Calculated properties

AgTi₂ in I4/mmm by DFT (PBEsol) => lattice constant a 2.899 Å, lattice constant c 11.88 Å, density 6.774 g/cm³, mean distance to the nearest neighbour 2.810 Å, shortest distance from Ag to its first shell of neighbours 2.891 Å, longest distance from Ag to its first shell of neighbours 2.899 Å [experiment: a = 2.96, c = 11.85 Å (MoSi2 type (C11b), converted to the accepted unit cell)]